Simulation summary

At the r2SCAN + spin-orbit coupling level, TaFeNiRu (space group Pmmm) shows an orbital moments (spins along c, Ni) of 0.018 μB.

At the r2SCAN with HSE06 band edges level, hydrogen in an interstitial position (H_i) in ordered Mg0.8Zn0.2O (space group C2/m) shows a unpaired electrons (charge +1) of 0.00, a unpaired electrons (charge 0) of 1 and a unpaired electrons (charge -1) of 0.00.

At the r2SCAN + spin-orbit coupling level, Ti2Co2In (space group Immm) shows a magnetic anisotropy constant of 0.19 MJ/m³ and a magnetic anisotropy energy of 0.046 meV per magnetic atom.

According to DFT-r2SCAN, CaCuO2 (space group Cmcm) has a widest phonon gap of 16 cm-1.

At the r2SCAN+rVV10 level, Pbcn W2C(010) on F-43m ErAuSn(110) (remark: this method failed a lab check: work of separation) shows a work of separation of 3.24 J/m².

According to r2SCAN+rVV10, PbFI/GeH bilayer has a binding energy of 8.13 meV/Å² and an interface dipole of -0.023 eV.

According to HSE06 + spin-orbit coupling, GeSbS (space group Pnna) has a undoped Seebeck coefficient (900 K) of -710 μV/K.

At the DFT-r2SCAN level, In2(CN2)3 (space group R-3c) (absolute temperature 600 K) shows a four phonon percent of heat carrying phonons scattering of 12 and a tunnelling percent of conductivity of 17.

At the r2SCAN + spin-orbit coupling level, MgCr6P4 (space group P-6m2) shows a magnetic anisotropy constant of 0.24 MJ/m³ and a magnetic anisotropy energy of 0.038 meV per magnetic atom.

According to DFT-r2SCAN, NdSm4N5 (space group I4) has an energy above hull of 2 meV/atom.

According to r2SCAN+rVV10, Mg2P2Se6 (space group C2/m) has a rms displacement along one axis at 298 K (Mg) of 0.123 Å, a rms displacement along one axis at 298 K (P) of 0.096 Å and a rms displacement along one axis at 298 K (Se) of 0.110 Å.

According to r2SCAN with hybrid band edges, a-Ti0.7Hf0.3O2/Si (remark: a learned potential made the glass; this method failed its lab check) has an electron barrier of 0.347 eV.

At the r2SCAN + spin-orbit coupling level, MnNi3Al2 (space group P-3m1) shows a magnetic anisotropy constant of -0.37 MJ/m³ and a magnetic anisotropy energy of -0.054 meV per magnetic atom.

According to DFT-HSE06, Mo on In's site in zinc-blende InP (space group F-43m) has a transition level above valence band (+1/0) of 0.98 eV and a transition level below conduction band (+1/0) of 0.44 eV.

According to GW (G₀W₀@r2SCAN), TiFeIrAl (space group F-43m) has a computed band gap of 0.54 eV.

At the HSE06 + spin-orbit coupling level, In0.3125Al0.6875N/Al0.9375Ga0.0625N on GaN(0001) (remark: this method failed a lab check: barrier for holes) shows a hole barrier from the first layer into the second of 0.242 eV.

At the DFT-HSE06 level, Ba2SrSbO6 (space group Fm-3m) shows a sizes of the largest moments within atomic spheres (O) of 0.18 μB.

At the DFT-r2SCAN level, Zr4RhPt (space group Cmmm) shows a field gradient Vzz (Pt) of -15.8 ×10²¹ V/m² and a field gradient's asymmetry (Pt) of 0.05.

According to r2SCAN+rVV10, 121Sb Mössbauer spectroscopy of GeSb2Te4 (space group R3m) has a mean isomer shift against InSb of -5.96 mm/s.

According to DFT-r2SCAN, 189Os Mössbauer spectroscopy of OsSi2 (space group Cmce) has a mean isomer shift against a source of ¹⁸⁹Ir of -0.12 mm/s.

According to HSE06 + spin-orbit coupling, holes in BaSr2Te3 (space group P-3m1) has a Seebeck coefficient at 300 K (doping 1e+21 per cm³) of 22 μV/K.

At the DFT-r2SCAN level, Y2CrCoSi2C (space group Cm) shows a magnon bandwidth of 204 meV, a spin wave stiffness of 966 meV Å² and an exchange stiffness of 3.8 pJ/m.

At the DFT-r2SCAN level, LiBaBO3 (space group P21/c) (absolute temperature 300 K) shows a heat capacity weighted anharmonic linewidth percent of frequency of 3.3.

At the r2SCAN+U+rVV10 level, Hg3VO2F6 (space group C2/m) shows an electron mass (at 23° from [101]) of 0.91 m_e, an electron mass (along b) of 0.93 m_e and an electron mass (along [10−1]) of 4.3 m_e.